Calculated properties

Calculations on the (11-20) face of trigonal Al2NP [P3m1] (7.0 Å slab) with SCAN yield an ionisation energy of 5.6 eV.
With PBE, we obtain for the (110) face of B2 RhAl (4.2 Å slab) an E_vac − E_F of 4.8 eV.
Calculations on the (110) surface of ScInN2 [P4/mmm] (11.4 Å film) with PBEsol yield an avg. NN distance r_NN of 2.227 Å, a height difference between the highest and lowest nuclei in the film of 9.194 Å and a minimum nearest-neighbour distance of 2.153 Å.
With r²SCAN+rVV10, we obtain for orthorhombic In2BrI [Amm2] a hole eff. mass (directional harmonic avg.) of 0.290 m₀.
With r2SCAN, we obtain for C_N (next to 4 In, 1 Sc and 1 Y) in tetragonal YScInN3 [I4mm] (1 out of 15) a net spin magnetization integrated over the cell of 1 μB and a maximum local spin moment of 0.522 μB.
Calculations on hexagonal RbZnBr3 [P63/mmc] with PET-MAD-S 1.6 (machine-learned potential) yield an average volume per atom of 30 A^3/atom.
Calculations on Al substituting for Si (site 3 of 3) in ZrTi3Si4 [Cmc21] (1 in 16) with PBE yield a D(E) averaged from about 0.4 eV below to about 0.4 eV above E_F of 0.425 states/eV per atom.
Calculations on trigonal MnFe5Se6 [P-3m1] with PBE yield a D(E) averaged from about 0.4 eV below to about 0.4 eV above E_F of 1.024 states/eV per atom, a spin polarization near E_F of -1.63 % and a maximum local spin moment of 2.737 μB.